First-principles data

Calculations on the Hf$_{\mathrm{Al}}$–Y$_{\mathrm{Al}}$ pair in α-Al$_{2}$O$_{3}$ (R$\bar{3}$c) (charge 0, spin 1/2, about C3 symmetry) with PBEsol on HSE06 geometries yield a N↑ − N↓ summed over all Al atoms of 0.03 electrons, a N↑ − N↓ summed over all Hf atoms of 0.46 electrons, a N↑ − N↓ summed over all O atoms of 0.32 electrons and a N↑ − N↓ summed over all Y atoms of 0.18 electrons.